First-principles data

r²SCAN predicts that brittle cleavage parallel to the (11-20) crystallographic plane of SiC (P63mc) (4H phase, cut across a 1.54 Å interplanar gap, Si and C in the top layer of each surface) (remark: not checked against measurements) has a relaxed cleavage energy (sum over both faces, 1×1 cell) of 6.09 J/m², an unrelaxed work of separation (both surfaces combined) of 7.66 J/m², a σ_max of the rigid traction–separation curve of 58.1 GPa, a crack opening at the maximum of the traction–separation curve of 0.56 angstrom and an unrelaxed work of separation per bond broken of 3.21 eV.
r²SCAN+rVV10 on r²SCAN geometries gives cleavage fracture on a (100) plane decorated with Cd_Mo substitutional defects in Mo (Im-3m) (1 Cd per 4 primitive in-plane unit cells (planar density 2.52 × 10¹⁴ cm⁻²), electrically neutral cell, fracture plane between layers initially 1.58 Å apart) (remark: not checked against measurements; r2SCAN probably overstates the clean faces' magnetism) a relaxed W_sep (total for the two surfaces) of 6.25 J/m².
HSE06 on r²SCAN geometries predicts that brittle cleavage parallel to the (111) crystallographic plane of BP (F-43m) (fracture surfaces ending in B and P layers respectively, originally 1.96 Å apart) (remark: not checked against measurements; may be of another magnetic state; may depend on the slab's thickness) has a relaxed cleavage energy (sum over both faces, 1×1 cell) of 5.45 J/m².
r²SCAN+rVV10 on rescaled PBEsol geometries predicts that brittle cleavage parallel to the (01-12) crystallographic plane of Co (P63/mmc) (cut across the 0.97 Å interlayer gap) (remark: not checked against measurements) has a relaxed cleavage energy (sum over both faces, 1×1 cell) of 5.96 J/m², an unrelaxed work of separation (both surfaces combined) of 6.09 J/m² and a critical cleavage stress σ_c for rigid separation, estimated at the PBEsol peak-stress opening of 33.8 GPa.
r²SCAN+rVV10 on r²SCAN geometries predicts that cleavage on the (111) plane of CoAl (Pm-3m) (cut between atomic planes 0.81 Å apart, with Al outermost on one side and Co on the other) (remark: not checked against measurements) has a relaxed cleavage energy (sum over both faces, 1×1 cell) of 6.64 J/m².